DFT results

According to r2SCAN+rVV10, triclinic PdB₂S₄O₁₆ (P1̄) has an average Bader volume per Pd atom of 16.5 Å3, an average Bader volume per B atom of 1.1 Å3, an average Bader volume per S atom of 3.6 Å3 and an average Bader volume per O atom of 15.0 Å3.
At the r2SCAN+rVV10 level, triclinic C₂₀H₁₈B₂N₂O₁₂ (P1̄) shows an average Bader volume per C atom of 9.4 Å3, an average Bader volume per H atom of 3.8 Å3, an average Bader volume per B atom of 1.9 Å3, an average Bader volume per O atom of 16.7 Å3 and an average Bader volume per N atom of 12.6 Å3.
At the DFT (r2SCAN) level, Hf6Sn2P (P-62m) shows an average Bader volume per Hf atom of 17.6 Å3, an average Bader volume per Sn atom of 28.6 Å3 and an average Bader volume per P atom of 21.6 Å3.
According to r2SCAN+rVV10, Cs2Al2Si3S10 (Fdd2) has an average Bader volume per Cs atom of 38.6 Å3, an average Bader volume per Al atom of 5.3 Å3, an average Bader volume per Si atom of 5.8 Å3 and an average Bader volume per S atom of 33.6 Å3.
According to DFT (r2SCAN), monoclinic Na₃Hg₂RhO₆ (C2/m) has an average Bader volume per Na atom of 8.1 Å3, an average Bader volume per Hg atom of 18.8 Å3, an average Bader volume per Rh atom of 10.3 Å3 and an average Bader volume per O atom of 13.5 Å3.
According to DFT (r2SCAN), orthorhombic distrontium silicide has an average Bader volume per Sr atom of 23.2 Å3 and an average Bader volume per Si atom of 53.7 Å3.
At the r2SCAN+rVV10 level, triclinic C₁₆H₂₀Cl₂NiO₁₀ (P1̄) shows an average Bader volume per Ni atom of 8.8 Å3, an average Bader volume per H atom of 4.5 Å3, an average Bader volume per C atom of 9.4 Å3, an average Bader volume per O atom of 15.0 Å3 and an average Bader volume per Cl atom of 31.3 Å3.
According to r2SCAN+rVV10, tetragonal NaHg₂InS₄ (I4̄2m) has an average Bader volume per Na atom of 9.8 Å3, an average Bader volume per Hg atom of 26.0 Å3, an average Bader volume per In atom of 19.0 Å3 and an average Bader volume per S atom of 31.5 Å3.
According to DFT (r2SCAN), rhombohedral Ni₃PdGa₃Al (R3) has an average Bader volume per Ni atom of 13.9 Å3, an average Bader volume per Pd atom of 17.4 Å3, an average Bader volume per Ga atom of 12.3 Å3 and an average Bader volume per Al atom of 6.6 Å3.
According to DFT (r2SCAN), monoclinic Au₃GeP₇ (P2₁/m) has an average Bader volume per Au atom of 21.9 Å3, an average Bader volume per Ge atom of 15.6 Å3 and an average Bader volume per P atom of 17.7 Å3.
At the DFT (r2SCAN) level, tetragonal CoRu₂Al₃ (P4/mmm) shows an average Bader volume per Co atom of 17.5 Å3, an average Bader volume per Ru atom of 21.7 Å3 and an average Bader volume per Al atom of 5.1 Å3.
According to DFT (r2SCAN), monoclinic Ca₅Ag₅Zn₂ (C2/m) has an average Bader volume per Ca atom of 15.7 Å3, an average Bader volume per Ag atom of 34.3 Å3 and an average Bader volume per Zn atom of 23.6 Å3.
At the DFT (r2SCAN) level, Ag3Al4 (R3m) shows an average Bader volume per Ag atom of 18.9 Å3 and an average Bader volume per Al atom of 14.6 Å3.
At the DFT (r2SCAN) level, orthorhombic CeCrS₃ (Pnma) shows an average Bader volume per Ce atom of 19.0 Å3, an average Bader volume per Cr atom of 9.8 Å3 and an average Bader volume per S atom of 22.7 Å3.
According to DFT (r2SCAN), orthorhombic Zr₆ON₂ (Pnnm) has an average Bader volume per Zr atom of 18.1 Å3, an average Bader volume per O atom of 10.8 Å3 and an average Bader volume per N atom of 12.3 Å3.
According to DFT (r2SCAN), orthorhombic Nb₂VRh (Ama2) has an average Bader volume per Nb atom of 15.3 Å3, an average Bader volume per V atom of 11.8 Å3 and an average Bader volume per Rh atom of 21.2 Å3.